Computed values

Task: estimate the HSE06 result for Li3 O1 P1 Se3 (space group Cm) (remark: without LO-TO splitting).
Answer: highest phonon wavenumber at q = 0 (without LO–TO splitting) 932 cm-1

Task: estimate the PBEsol result for Bi1 Li1 Sr1 (space group P-6m2) (remark: without LO-TO splitting).
Answer: highest phonon wavenumber at q = 0 (without LO–TO splitting) 367 cm-1

Task: estimate the HSE06 result for MgScTiCSn (space group Pmmm) (+2.25% uniaxial strain along [010]) (remark: without LO-TO splitting).
Answer: highest phonon wavenumber at q = 0 (without LO–TO splitting) 595 cm-1

Task: estimate the LDA result for Al1 Sc3 Si2 (space group Immm) (remark: without LO-TO splitting).
Answer: highest phonon wavenumber at q = 0 (without LO–TO splitting) 377 cm-1

Q: What does PBEsol give for Ni2CuIn3 (space group P-3m1) (remark: without LO-TO splitting)?
A: The highest phonon wavenumber at q = 0 (without LO–TO splitting) is 180 cm-1.

Task: estimate the PBEsol result for Pt8Ni2ZnHg (space group I4/mmm) (remark: without LO-TO splitting).
Answer: highest phonon wavenumber at q = 0 (without LO–TO splitting) 248 cm-1

Q: What does HSE06 give for As2 Cs3 Na2 Rb1 (space group P3m1) (remark: without LO-TO splitting)?
A: The highest phonon wavenumber at q = 0 (without LO–TO splitting) is 150 cm-1.

Task: estimate the PET-OMAD-S (machine-learned potential) result for WMn2Si (space group Fm-3m) (remark: without LO-TO splitting).
Answer: highest phonon wavenumber at q = 0 (without LO–TO splitting) 327 cm-1

Q: What does PBEsol give for C3 Si4 Sn3 (space group R3m) (+2% isotropic strain within the (0001) plane) (remark: without LO-TO splitting)?
A: The highest phonon wavenumber at q = 0 (without LO–TO splitting) is 838 cm-1.

Task: estimate the HSE12+SOC result for Ca1 Ga2 Ru1 (space group P4/mmm) (remark: without LO-TO splitting).
Answer: highest phonon wavenumber at q = 0 (without LO–TO splitting) 238 cm-1

Task: estimate the PBEsol result for Hg2 Mg1 S3 (space group Immm) (constrained to the MgCd2S3 lattice) (remark: without LO-TO splitting).
Answer: highest phonon wavenumber at q = 0 (without LO–TO splitting) 249 cm-1

Task: estimate the PET-OMAD-S (machine-learned potential) result for Cu1 Pt1 Sr1 (space group P-6m2) (remark: without LO-TO splitting).
Answer: highest phonon wavenumber at q = 0 (without LO–TO splitting) 223 cm-1

Task: estimate the r2SCAN result for F3 I1 Pd1 Rb2 (space group Amm2) (remark: without LO-TO splitting).
Answer: highest phonon wavenumber at q = 0 (without LO–TO splitting) 501 cm-1

Task: estimate the HSE06 result for K2 Mg1 Na2 P4 Zn3 (space group Fmm2) (uniaxial [100] strain of +3%) (remark: without LO-TO splitting).
Answer: highest phonon wavenumber at q = 0 (without LO–TO splitting) 337 cm-1

Task: estimate the PBEsol result for Ni4 O8 Si1 Sn1 (space group F-43m) (remark: without LO-TO splitting).
Answer: highest phonon wavenumber at q = 0 (without LO–TO splitting) 728 cm-1

Task: estimate the HSE06 result for Hf2CrAuC (space group P4/mmm) (at 4 GPa) (remark: without LO-TO splitting).
Answer: highest phonon wavenumber at q = 0 (without LO–TO splitting) 803 cm-1